DFT results

compound; space group; case; functional; electron affinity [eV]
ordered YOBr₀.₅I₀.₅; P4mm, No. 99; 2D sheet, 2 monolayers; DFT-LDA; 2.98